{"compound": "Ga3Rh2RuSc3", "space_group": "P-62m, no. 189", "method": "PET-OMat-S (machine-learned potential)", "remark": "without LO-TO splitting", "highest zone-center phonon [cm-1]": 243}
{"compound": "γ-TeO2", "space_group": "P212121", "system": "Se substituting for O (next to 1 Te), 1 in 16", "method": "PBEsol+D3(BJ)", "remark": "doubtful: it includes the strain energy of another functional's geometry", "substitution energy [eV]": 2.67}